First-principles data

r2SCAN run on orthorhombic C2H2AgN7O4 (No. 19) finished: r2SCAN gap without SOC = 2.90 eV
r2SCAN+U+rVV10 run on trigonal NiPdCl6 (No. 163) finished: DOS effective mass md* of the conduction band = 11 m_e, conduction band effective density of states Nc at 300 K = 8.7e+20 per cm³, energy separation to the next conduction band of the same spin = 0.00 eV, hole effective mass = 6.4 m_e, hole density-of-states effective mass = 6.9 m_e, effective density of states in the valence band at 300 K = 4.6e+20 per cm³
r2SCAN run on tetragonal La3Ru2Pd (No. 123) finished: V/N = 23.0 Å3/atom
HSE06 run on tetragonal Rb2RhBr2F4 (No. 139) finished: theoretical Eg (direct) = 1.80 eV
r2SCAN run on orthorhombic RbMgScO3 (No. 63) finished: electron mass parallel to the c-axis = 0.89 m_e, me* along a = 0.91 m_e, electron m* (∥ b) = 1.6 m_e
r2SCAN run on cubic Sc2Ir6C (No. 225) finished: heat of formation = -0.66 eV/atom
r2SCAN+rVV10 shifted to the HSE06 gap run on monoclinic CuScCl4 (No. 15) finished: refractive index along the b axis at 589 nm = 1.96, refractive index at 589 nm for light polarized nearly perpendicular to the ab plane = 2.00, principal refractive index at 589 nm (4° from a) = 2.10
HSE06 run on orthorhombic CsK2AgCl4 (No. 63) finished: theoretical Eg (direct) = 4.81 eV, theoretical band gap including spin-orbit coupling = 4.74 eV